Simulation summary

compound; space group; case; functional; substitution energy E_sub [eV]
PtAl5; I4/mcm; Co substituting for Pt, 1 in 4; DFT (r2SCAN); 1.3